First-principles data

| Formula | System | Method | Remark | Result |
|---|---|---|---|---|
| regular Si atom (as a self-trapping site) near the interface of HfO2/SiO2 on Si(001) | 0.9 Å into the amorphous SiO2 from interface 3, the second interface of SiO2 with HfO2, at a site bonded to 4 O, Fermi level at the VBM of Si | r2SCAN meta-GGA | one site in one model; not checked against measurements | charge-state 0 formation energy measured from the as-built neutral site 0.00 eV |
| regular Si atom (as a self-trapping site) near the interface of Si4O5N2 on Si(001) | 0.6 Å into the amorphous Si4O5N2 from interface 1, at a site bonded to 1 N + 3 O, Fermi level at the VBM of Si | r2SCAN meta-GGA | one site in one model; not checked against measurements | charge-state 0 formation energy measured from the as-built neutral site 0.00 eV |
| a regular Si-Si bond near the interface of SiO2 on Si(001) (model 2) | 0.7 Å into the Si from interface 1, at a site bonded to 1 O + 3 Si, Fermi level at the VBM of Si | r2SCAN meta-GGA | one site in one model; not checked against measurements | charge-state 0 formation energy measured from the as-built neutral site 0.00 eV |
| regular Ga atom (as a self-trapping site) near the interface of amorphous HfO2 on amorphous InGaZnO4 | 6.4 Å into the amorphous InGaZnO4 from interface 1, at a site bonded to 4 O, Fermi level at the VBM of amorphous InGaZnO4 | HISS | one site in one model; not checked against measurements | charge-state 0 formation energy measured from the as-built neutral site 0.00 eV |
| regular Si atom (as a self-trapping site) near the interface of monoclinic HfO2(001) on amorphous SiO2 | 0.6 Å into the amorphous SiO2 from interface 1, at a site bonded to 4 O, Fermi level at the VBM of monoclinic HfO2 | HISS | one site in one model; includes a wider rearrangement of the stack; not checked against measurements | charge-state -2 formation energy measured from the as-built neutral site 11.92 eV |
| regular C-C bond near the SiO₂/4H-SiC interface (polar faces, model 4) | 1.1 Å into the 4H-SiC from interface 1, the Si face, (0001), of 4H-SiC against SiO2, at a site bonded to 1 C + 3 Si, Fermi level at the VBM of 4H-SiC | HISS | one site in one model; the defect moves or rebonds away from this site; not checked against measurements | charge-state +2 formation energy measured from the as-built neutral site -0.59 eV; charge-state +1 formation energy measured from the as-built neutral site 0.64 eV |
| regular O atom (as a self-trapping site) near the interface of SiO2 on Si3N4 | 1.7 Å into the amorphous SiO2 from interface 2, at a site bonded to 2 Si, Fermi level at the VBM of amorphous Si3N4 | HISS | one site in one model; not checked against measurements | charge-state 0 formation energy measured from the as-built neutral site 0.00 eV |